HSE06 hybrid DFT run on interstitial O near the interface of amorphous Al2O3 on amorphous InGaZnO4, 5.0 Å into the amorphous Al2O3 from interface 2, bonded to 1 O at charge +2, bonded to 3 Al at charge -2 (remark: one site in one model; a metastable level; the glass itself may hold the carrier; not converged with the cell's size; its depth differs with its charge; this method missed its lab check; includes rebonding) finished: vertical charge transition level above the VBM of amorphous InGaZnO₄ (charge +2 → +1) = 3.05 eV, Franck-Condon shift in the final state of the +2 → +1 charge transition = 2.10 eV, mass-weighted displacement ΔQ between charge states +2 and +1 = 11.3 amu^½ Å
HSE06 hybrid DFT run on Ga substituting for Hf near the a-HfO₂/a-InGaZnO₄ interface, within a-HfO₂, 5.9 Å beyond interface 2, first shell of 7 O (remark: one site in one model; a metastable level; this method missed its lab check; includes rebonding) finished: vertical charge transition level above the VBM of amorphous InGaZnO₄ (charge 0 → -1) = 2.99 eV, Franck-Condon shift in the final state of the 0 → -1 charge transition = 1.91 eV, mass-weighted displacement ΔQ between charge states 0 and -1 = 10.9 amu^½ Å
HSE06 hybrid DFT run on oxygen interstitial close to the amorphous SiO₂/amorphous InGaZnO₄ interface, 1.8 Å into the amorphous InGaZnO4 from interface 1, bonded to 1 In + 1 Si + 1 Zn at charge +2, bonded to 1 In + 1 Si + 1 Zn at charge -2 (remark: one site in one model; the defect moves or rebonds away from this site; not converged with the cell's size; this method missed its lab check; includes rebonding) finished: vertical charge transition level above the VBM of amorphous InGaZnO₄ (charge +1 → 0) = 3.51 eV, Franck-Condon shift in the final state of the +1 → 0 charge transition = 1.86 eV, vertical charge transition level above the VBM of amorphous InGaZnO₄ (charge 0 → +1) = -0.03 eV, Franck-Condon shift in the final state of the 0 → +1 charge transition = 1.68 eV, mass-weighted displacement ΔQ between charge states +1 and 0 = 12.2 amu^½ Å